| formula | system | theory | remark | substitution energy E_sub [eV] |
|---|---|---|---|---|
| tetragonal palladium(II) sulfide | Zn dopant on a Pd site (Zn_Pd) (site 3 of 3), 1 in every 16 substituted | GAM | doubtful: it includes the strain energy of another functional's geometry | -0.20 |